Computed values

According to r2SCAN+rVV10, the reaction Si-O + HBr → Si-Br + H-O of one molecule with one Si-O bond in phosphosilicate glass (PSG) with P:Si = 1:8 (Si32P4O74 model) (at one 1.63 Å bond picked for a low transition state, with the attacked Si bonded to 4 O, and the leaving O to 2 Si at an angle of 127° to the bond, at the transition state) (remark: the glass is a bond-switching model) has a Bader charge on the attacked Si atom of 3.20 e, a leaving O Bader charge of -1.55 e, a net atomic charge of the molecule's Br from Bader analysis of -0.62 e and a partial charge (Bader) on the transferred H of 0.61 e.